First-principles data

With r2SCAN+rVV10, we obtain for an F atom (in HF, which has no bond to the surface; bonded to H; donating an H bond to O) of reacted F2 (split into HF (with H from the slab, with no bond to the surface) and F (on N)) on OH/NH-terminated β-Si₃N₄(0001) with 6.0 OH nm⁻² and 6.0 NH nm⁻² (coverage 0.67 per nm²) (remark: the surface is metastable, as it has a lower form; other products may be lower) a bonded F–H distance of 0.94 Å, a length of the hydrogen bond donated to oxygen, measured between H and the acceptor of 1.74 Å and a vertical position with respect to the top non-H surface atom prior to adsorption of 1.4 Å.

Calculations on an F atom (in HF, which has no bond to the surface; bonded to H; donating an H bond to F) of reacted F2 (split into HF (with H from the slab, with no bond to the surface) and F (on Ru)) on H_fcc/Ru(0001) at θ_H = 1 (coverage 0.99 per nm²) with r2SCAN+rVV10 (remark: other products may be lower) yield a bonded F–H distance of 0.94 Å, a length of the hydrogen bond donated to fluorine, measured between H and the acceptor of 1.66 Å and a vertical position with respect to the top non-H surface atom prior to adsorption of 3.3 Å.